[MACE-MPA-0+D3(BJ) (machine-learned potential)] Sn2SiGeO8 in Imm2 (remark: doubtful: the cell and its end members may not have kept one structure): energy of mixing from SnGeO4 and SnSiO4 in the I41md structure = 1.693 meV/atom
[rigid-ion Morse (force field)] Sn4Si3GeO16 in Pmm2 (remark: doubtful: the cell and its end members may not have kept one structure): energy of mixing from SnGeO4 and SnSiO4 in the I41md structure = 2.815 meV/atom